We ran DFT (PBEsol) on CaIr2Ge2 (I4/mmm) and found that its electrical resistivity of a square nanowire 8 nm wide at 300 K is 25.1 μΩ·cm.